First-principles data

α-cristobalite SiO₂(101) surface with 4.9 single silanol groups per nm², band of the O-C stretch of CH3 bonded to O (the 3rd highest in wavenumber of 3 such; one mode per cell) at the reacting site before the step O-Hf(OMe)3* + H2O → O-Hf(OH)(OMe)2* + MeOH (earlier: Hf(OMe)4 monomer binds at O-H and loses OMe as MeOH), in-plane cell area of 1.6 nm² by r2SCAN+rVV10 => mean bond distance of the stretching bonds 1.424 Å, longitudinal Cartesian force constant between the bonded atoms 20.4 eV/Å²